DFT results

Task: estimate the MACE-MPA-0 (machine-learned potential) result for In<sub>2</sub>AlGaO<sub>6</sub> (Cm, monoclinic).
Answer: Hill shear modulus 58.90 GPa, Hill-averaged Young's modulus 153.8 GPa, Poisson's ratio (Voigt–Reuss–Hill average) 0.305, polycrystalline longitudinal sound velocity 6.127 km s⁻¹, transverse sound velocity v<sub>t</sub> of the polycrystalline aggregate 3.243 km s⁻¹ and elastic Debye temperature θ<sub>D</sub> 464.8 K

Task: estimate the PET-OMat-S (machine-learned potential) result for In<sub>2</sub>Cu (Fm-3m, cubic).
Answer: Hill shear modulus 21.99 GPa, Hill-averaged Young's modulus 58.26 GPa, elastic tensor component C<sub>11</sub> 84.79 GPa, elastic tensor component C<sub>12</sub> 40.75 GPa, elastic tensor component C<sub>44</sub> 21.97 GPa and Poisson's ratio (Voigt–Reuss–Hill average) 0.325

Q: What does DFT-LDA give for CdHgS<sub>2</sub> (P-4m2, tetragonal)?
A: The Hill shear modulus is 16.91 GPa, the Hill-averaged Young's modulus is 46.66 GPa, the elastic tensor component C<sub>11</sub> is 93.99 GPa, the elastic tensor component C<sub>12</sub> is 42.22 GPa, the elastic tensor component C<sub>13</sub> is 58.20 GPa and the elastic tensor component C<sub>33</sub> is 76.03 GPa.

Task: estimate the PET-OMat-S (machine-learned potential) result for HgMgSeTe (P4/mmm, tetragonal).
Answer: Hill shear modulus 24.00 GPa, Hill-averaged Young's modulus 62.27 GPa, Poisson's ratio (Voigt–Reuss–Hill average) 0.297, polycrystalline longitudinal sound velocity 3.457 km s⁻¹, transverse sound velocity v<sub>t</sub> of the polycrystalline aggregate 1.857 km s⁻¹ and elastic Debye temperature θ<sub>D</sub> 209.1 K

Task: estimate the PET-OMat-S (machine-learned potential) result for TaSi4Ge5 (Cm).
Answer: Hill shear modulus 26.94 GPa and Hill-averaged Young's modulus 71.52 GPa

Task: estimate the PET-OMat-S (machine-learned potential) result for MgCdSn<sub>2</sub>P<sub>4</sub> (I-4, tetragonal).
Answer: Hill shear modulus 29.11 GPa, Hill-averaged Young's modulus 74.31 GPa, elastic tensor component C<sub>11</sub> 81.36 GPa, elastic tensor component C<sub>12</sub> 42.30 GPa, elastic tensor component C<sub>13</sub> 43.35 GPa and elastic tensor component C<sub>33</sub> 77.96 GPa

Task: estimate the SevenNet-l3i5 (machine-learned potential) result for Cu2Mn2AsPb (P4mm).
Answer: Hill shear modulus 27.15 GPa, Hill-averaged Young's modulus 72.26 GPa, elastic tensor component C<sub>11</sub> 110.8 GPa, elastic tensor component C<sub>12</sub> 46.63 GPa, elastic tensor component C<sub>13</sub> 45.26 GPa and elastic tensor component C<sub>33</sub> 149.5 GPa

Task: estimate the PET-OMat-S (machine-learned potential) result for TiCo<sub>2</sub>Al<sub>2</sub> (I4/mmm, tetragonal).
Answer: Hill shear modulus 71.40 GPa, Hill-averaged Young's modulus 181.9 GPa, elastic tensor component C<sub>11</sub> 196.7 GPa, elastic tensor component C<sub>12</sub> 74.36 GPa, elastic tensor component C<sub>13</sub> 123.3 GPa and elastic tensor component C<sub>33</sub> 176.4 GPa